Computed values

the gas-phase reaction Al(EtCp) → Al(CH3) + cyclo[C(CH2)CHCHCHCH] was studied in rev-vdW-DF2//PBE0-D3(BJ) (remark: not checked against measurements), where its heat of reaction, ΔH, at 298 K equals 241.0 kJ mol⁻¹.
the gas-phase reaction WF6 + SiH(NH2)3 → WHF5 + SiF(NH2)3 (second reactant: a molecular model of a hydride on nitride; surface modeled: silicon nitride) was studied in PW6B95-D3(BJ)//ωB97X-D3(BJ) (remark: not checked against measurements), where its reaction enthalpy ΔH_r (298 K) equals 4.2 kJ mol⁻¹.
the silylation channel of the gas-phase Al(CH3)3 + Si2H6 reaction leading to Al(SiH3)(CH3)2 + SiH3CH3 was studied in PW6B95-D3(BJ)//ωB97X-D3(BJ) (remark: not checked against measurements), where its reaction enthalpy ΔH_r (298 K) equals -0.1 kJ mol⁻¹.
Within r2SCAN-D4//PBE0-D3(BJ), the gas-phase reaction Hdmap → CH3N(CH2)CH3 + CH3CHOH (Hdmap: 1-dimethylamino-2-propanol) (remark: not checked against measurements) is found to have a heat of reaction, ΔH, at 298 K of 295.9 kJ mol⁻¹.
Within r2SCAN-D4//ωB97X-D3(BJ), the gas-phase protolysis MoOCl4 + HN(CH3)2 → MoO(N(CH3)2)Cl3 + HCl (remark: the same calculation in ωB97M-V missed its lab check on transition metals' reaction enthalpies) is found to have a reaction enthalpy ΔH_r (298 K) of -36.6 kJ mol⁻¹.
Within PBE0-D3(BJ)//ωB97X-D3(BJ), the gas-phase ligand-exchange pathway from Pt(acac)2 + Zn(C2H5)2 to Pt(C2H5)(acac) + Zn(C2H5)(acac) (acac: acetylacetonate) (remark: not checked against measurements; a species has a lower, rearranged form) is found to have a reaction enthalpy ΔH_r (298 K) of -27.8 kJ mol⁻¹.
the gas-phase reaction AlH(CH3)Cl → Al(CH3) + HCl was studied in ωB97M(2)//PBE0-D3(BJ) (remark: the same calculation in ωB97M-V missed its lab check), where its heat of reaction, ΔH, at 298 K equals 268.9 kJ mol⁻¹.
the gas-phase reaction Y(hfac)3 + H2O → Y(OH)(hfac)2 + Hhfac (hfac: hexafluoroacetylacetonato) was studied in r2SCAN-D4//PBE0-D3(BJ) (remark: not checked against measurements), where its ΔrH(298 K) equals 103.1 kJ mol⁻¹.
Within PBE0-D3(BJ), the gas-phase reaction cyclo[C(CH3)(SiH3)CHCHCHCH] → cyclo[CH(CH3)CHCHCHCH] + SiH2 (remark: not checked against measurements) is found to have a heat of reaction, ΔH, at 298 K of 256.6 kJ mol⁻¹ and an entropy of reaction at 298 K and 1 bar of 161 J/(mol K).
Within PBE0-D3(BJ), the gas-phase reaction Hf(NEtMe)4 → Hf(NHMe)(NEtMe)3 + C2H4 (remark: not checked against measurements) is found to have a ΔrH(298 K) of 91.9 kJ mol⁻¹ and an entropy of reaction at 298 K and 1 bar of 168 J/(mol K).
the gas-phase reaction HfI4 + C6H5OH → Hf(OC6H5)I3 + HI (second reactant: a molecular model of a phenolic hydroxyl; surface modeled: an oxidised carbon mask, or a resist) was studied in ωB97M-V//ωB97X-D3(BJ) (remark: not checked against measurements), where its reaction enthalpy ΔH_r (298 K) equals -22.9 kJ mol⁻¹, its Gibbs free energy of reaction at 100 °C and 1 bar equals -21.9 kJ mol⁻¹, its Gibbs free energy of reaction at 200 °C and 1 bar equals -21.1 kJ mol⁻¹, its Gibbs free energy of reaction at 300 °C and 1 bar equals -20.3 kJ mol⁻¹ and its Gibbs free energy of reaction at 400 °C and 1 bar equals -19.5 kJ mol⁻¹.
the gas-phase reaction ZnMe2 + H2S → ZnMe(SH) + CH4 was studied in ωB97M-V//PBE0-D3(BJ) (remark: not checked against measurements), where its ΔrH(298 K) equals -109.5 kJ mol⁻¹, its ΔG_r at 298 K and 1 bar equals -110 kJ mol⁻¹, its ΔG_r at 500 K and 1 bar equals -110 kJ mol⁻¹ and its ΔG_r at 700 K and 1 bar equals -110 kJ mol⁻¹.
the gas-phase reaction SiEt4 + NH3 → SiEt3(NH2) + C2H6 was studied in ωB97M(2)//PBE0-D3(BJ), where its ΔrH(298 K) equals -58.8 kJ mol⁻¹.
Within ωB97M-V//PBE0-D3(BJ), the gas-phase reaction Li(acac) + H2O → Li(OH) + Hacac (acac: acetylacetonato) (remark: not checked against measurements) is found to have a ΔrH(298 K) of 145.1 kJ mol⁻¹, a ΔG_r at 298 K and 1 bar of 139 kJ mol⁻¹, a ΔG_r at 500 K and 1 bar of 135 kJ mol⁻¹ and a ΔG_r at 700 K and 1 bar of 131 kJ mol⁻¹.
the gas-phase reaction Hf(MeCp)Et3 → Hf(MeCp)HEt2 + C2H4 was studied in PBE0-D3(BJ) (remark: not checked against measurements), where its ΔrH(298 K) equals 129.4 kJ mol⁻¹ and its entropy of reaction at 298 K and 1 bar equals 143 J/(mol K).
Within ωB97M(2)//PBE0-D3(BJ), the gas-phase reaction Ru(MeCp)(dmpd) + H2 → Ru(MeCp)H + Hdmpd (dmpd: 2,4-dimethylpentadienyl) (remark: not checked against measurements) is found to have a ΔrH(298 K) of 307.8 kJ mol⁻¹.
Within ωB97M(2)//PBE0-D3(BJ), the gas-phase reaction BH2N(C(CH3)(NCH3))(CH3) → CH3NC(CH3)NCH2 + BH3 (remark: not checked against measurements) is found to have a heat of reaction, ΔH, at 298 K of 264.7 kJ mol⁻¹.
Within r2SCAN-D4//ωB97X-D3(BJ), the gas-phase reaction Si(CH3)2(N(CH3)2)2 + Si(OH)(OSiH3)3 → Si(CH3)2(N(CH3)2)(OSi(OSiH3)3) + HN(CH3)2 (second reactant: a molecular model of a lone silanol; surface modeled: silica) (remark: not checked against measurements) is found to have a reaction enthalpy ΔH_r (298 K) of -82.8 kJ mol⁻¹.
Within ωB97M(2)//PBE0-D3(BJ), the gas-phase reaction SiH2(NMe2)2 + NH3 → SiH2(NH2)(NMe2) + HNMe2 (remark: not checked against measurements) is found to have a ΔrH(298 K) of 5.8 kJ mol⁻¹.
the gas-phase ligand-exchange reaction TiI4 + Al(CH3)2Cl → TiClI3 + Al(CH3)2I was studied in ωB97M-V//ωB97X-D3(BJ) (remark: not checked against measurements), where its reaction enthalpy ΔH_r (298 K) equals 0.6 kJ mol⁻¹, its Gibbs free energy of reaction at 100 °C and 1 bar equals -6.1 kJ mol⁻¹, its Gibbs free energy of reaction at 200 °C and 1 bar equals -8.2 kJ mol⁻¹, its Gibbs free energy of reaction at 300 °C and 1 bar equals -10.4 kJ mol⁻¹ and its Gibbs free energy of reaction at 400 °C and 1 bar equals -12.5 kJ mol⁻¹.
Within r2SCAN-D4//ωB97X-D3(BJ), the gas-phase ligand exchange Ir(MeCp)(chd) + AlH3 → IrH(chd) + AlH2(MeCp) (chd: 1,3-cyclohexadiene) (remark: not checked against measurements) is found to have a reaction enthalpy ΔH_r (298 K) of 139.6 kJ mol⁻¹.
Within r2SCAN-D4//PBE0-D3(BJ), the gas-phase reaction AlH2(CH3CH(CH3)O) → AlH2(CH3) + CH3CHO (remark: not checked against measurements) is found to have a heat of reaction, ΔH, at 298 K of 175.6 kJ mol⁻¹.
the gas-phase reaction SnCl3(NHEt) → SnHCl3 + HN=CHMe was studied in ωB97M(2)//PBE0-D3(BJ) (remark: not checked against measurements), where its ΔrH(298 K) equals 98.0 kJ mol⁻¹.
Within CCSD(T)//ωB97X-D3(BJ), the gas-phase oxidative addition CuCp + Si2H6 → Cu(SiH3)2Cp (remark: the same calculation in ωB97M-V missed its lab check on transition metals' reaction enthalpies; the bond is only partly broken in the product) is found to have a reaction enthalpy ΔH_r (298 K) of -134.1 kJ mol⁻¹.